DFT results

| crystal | space group | theory | remark | electron effective mass [m_e] |
|---|---|---|---|---|
| YScN2 | Pmmm, orthorhombic | HSE06 | doubtful | 0.24 |